DFT results

| formula | system | method | remark | EB(As 3d5/2) − EB(substrate As 3d5/2) [eV] |
|---|---|---|---|---|
| pristine GaAs (110) facet | surface As atom (bonded to 3 Ga, and to Zr of the adsorbate; 0.2 Å below the adsorbate-free surface's top heavy atom; one of 2 alike) beside intact adsorbed ZrCl4, at a coverage of 0.74/nm² | PBEsol ΔSCF on r²SCAN+rVV10 geometries | its lab check passed, but had no case like this | -0.11 |